Compound; System; Method; Remark; Interstitial-F binding energy (positive if bound) relative to 2 separate F_i 4.0 Å into amorphous HfO₂, Fermi energy at the a-InGa₃Zn₂O₈ VBM [eV]; EB (bound if positive) relative to 2 separate interstitial F atoms at 4.0 Å in a-HfO₂, for EF = E_midgap(a-InGa₃Zn₂O₈) [eV]
an O vacancy with added 2 F near the interface of amorphous HfO2 on amorphous InGa3Zn2O8; 1.0 Å into the amorphous HfO2 from interface 1; HSE06; "one site in one model; includes a wider rearrangement of the stack; a lower structure may be missing; not checked against measurements"; 4.27; 2.19